Computed values

formula, system, method, reaction barrier measured from the adsorbed reactant [eV], reverse reaction barrier with respect to separately adsorbed products [eV], "Ea,app (from the gas-phase reactant) [eV]", "change in apparent activation energy relative to the clean surface, both measured from the gas phase [eV]"
HCOOH(ads) → HCOO(ads) + H(ads) on Ru(0001) at a F precoverage of 11.8 nm⁻², 1.02 nm² of surface per periodic cell, RPBE//rev-vdW-DF2, 2.11, 0.60, 1.62, 1.42